Simulation summary

Task: estimate the PBE result for a neutral vacant C site (Va$_\text{C}$) in tetragonal lanthanum dicarbide (supercell of 24 atoms).
Answer: density of states within about 0.4 eV of the Fermi level 0.321 states/eV per atom

Task: estimate the MS2 result for neutral Al on the Ru site (Al$_\text{Ru}$) in B2 ruthenium aluminide (supercell of 32 atoms).
Answer: density of states within about 0.4 eV of the Fermi level 0.585 states/eV per atom

Q: What does PBEsol give for a substitutional As impurity at the Si site (As$_\text{Si}$) in TaTiSi$_2$ in Immm, orthorhombic ((010) biaxial strain ε$_∥$ = +1% (ordered-cell indexing), 1 of 16 sublattice sites)?
A: The density of states within about 0.4 eV of the Fermi level is 0.517 states/eV per atom.

Q: What does r2SCAN give for Ti4InC2Sb in P-6m2?
A: The density of states within about 0.4 eV of the Fermi level is 0.488 states/eV per atom.